{"compound": "heavily Si-doped GaAlAs2 (P-4m2) with 6.25% substitution on the Ga sublattice (6.8×10²⁰ cm⁻³)", "system": "ordered alloy, neutral dopants in a periodic supercell, undoped r2SCAN lattice parameters, without SOC", "method": "LAK on r²SCAN geometries", "remark": "not checked against measurements", "ΔE_V on doping (host-core aligned) [eV]": -0.053, "spectral weight retained by the valence band edge [%]": 99, "Si share of the VB edge [%]": 0.4, "ΔE_C on doping (host-core aligned) [eV]": -0.120, "Bloch spectral weight of the CB edge [%]": 94, "Si contribution to the conduction band minimum [%]": 5.5}
{"compound": "InAlP2 (P-4m2) with 1.56% Te substitution for P (3.4×10²⁰ cm⁻³)", "system": "ordered alloy, neutral dopants in a periodic supercell, undoped r2SCAN lattice parameters, without SOC", "method": "r²SCAN", "remark": "not checked against measurements", "ΔE_V on doping (host-core aligned) [eV]": -0.018, "spectral weight retained by the valence band edge [%]": 99, "Te share of the VB edge [%]": 1.2, "ΔE_C on doping (host-core aligned) [eV]": -0.040, "Bloch spectral weight of the CB edge [%]": 97, "Te contribution to the conduction band minimum [%]": 1.1}
{"compound": "heavily Pb-doped Si3Ge (P-4m2) with 2.08% substitution on the Si sublattice (7.5×10²⁰ cm⁻³)", "system": "long-range-ordered alloy, q = 0 dopant with periodic images, nearest neighbors 2 Si and 2 Ge, r2SCAN lattice of the undoped host, site point group mm2, no SOC", "method": "r²SCAN", "remark": "not checked against measurements; another form is close in energy, and other methods may prefer it", "ΔE_V on doping (host-core aligned) [eV]": 0.049, "spectral weight retained by the valence band edge [%]": 96, "Pb share of the VB edge [%]": 3.7, "ΔE_C on doping (host-core aligned) [eV]": 0.008, "Bloch spectral weight of the CB edge [%]": 97, "Pb contribution to the conduction band minimum [%]": 1.1}
{"compound": "GaAs (F-43m) with Sb on 1.56% of the As sites (3.4×10²⁰ cm⁻³)", "system": "periodic array of neutral dopants, at the undoped r2SCAN lattice, no spin-orbit coupling", "method": "TASK on r²SCAN geometries", "remark": "not checked against measurements", "ΔE_V on doping (host-core aligned) [eV]": 0.027, "spectral weight retained by the valence band edge [%]": 98, "Sb share of the VB edge [%]": 3.5, "ΔE_C on doping (host-core aligned) [eV]": 0.014, "Bloch spectral weight of the CB edge [%]": 97, "Sb contribution to the conduction band minimum [%]": 0.3}
{"compound": "AlP (F-43m) with Sn on 6.25% of the Al sites (1.5×10²¹ cm⁻³)", "system": "periodic array of neutral dopants, at the undoped r2SCAN lattice, no spin-orbit coupling", "method": "TASK on r²SCAN geometries", "remark": "not checked against measurements", "ΔE_V on doping (host-core aligned) [eV]": -0.069, "spectral weight retained by the valence band edge [%]": 99, "Sn share of the VB edge [%]": 1.7, "ΔE_C on doping (host-core aligned) [eV]": -0.141, "Bloch spectral weight of the CB edge [%]": 99, "Sn contribution to the conduction band minimum [%]": 8.5}
{"compound": "AlSb:Sn (F-43m, N_Sn = 5.4×10²⁰ cm⁻³, 3.12% of Al sites)", "system": "periodically arranged neutral impurities, cell dimensions from r2SCAN+rVV10 for the undoped crystal, no spin-orbit interaction", "method": "r²SCAN", "remark": "not checked against measurements; its carriers are neither clearly free nor bound", "ΔE_V on doping (host-core aligned) [eV]": -0.021, "spectral weight retained by the valence band edge [%]": 99, "Sn share of the VB edge [%]": 0.9}
{"compound": "InAs:Al (F-43m, N_Al = 5.6×10²⁰ cm⁻³, 3.12% of In sites)", "system": "periodically arranged neutral impurities, cell dimensions from r2SCAN+rVV10 for the undoped crystal, no spin-orbit interaction", "method": "HSE06 on r²SCAN geometries", "remark": "not checked against measurements", "ΔE_V on doping (host-core aligned) [eV]": -0.021, "spectral weight retained by the valence band edge [%]": 99, "Al share of the VB edge [%]": 0.3, "ΔE_C on doping (host-core aligned) [eV]": 0.008, "Bloch spectral weight of the CB edge [%]": 100, "Al contribution to the conduction band minimum [%]": 1.1}
{"compound": "anatase TiO2 (I41/amd) with Hf on 1.56% of the Ti sites (4.6×10²⁰ cm⁻³)", "system": "periodic array of neutral dopants, at the undoped r2SCAN lattice, no spin-orbit coupling", "method": "TASK on r²SCAN geometries", "remark": "not checked against measurements", "ΔE_V on doping (host-core aligned) [eV]": -0.004, "spectral weight retained by the valence band edge [%]": 100, "Hf share of the VB edge [%]": 0.1, "ΔE_C on doping (host-core aligned) [eV]": 0.015, "Bloch spectral weight of the CB edge [%]": 99, "Hf contribution to the conduction band minimum [%]": 0.2}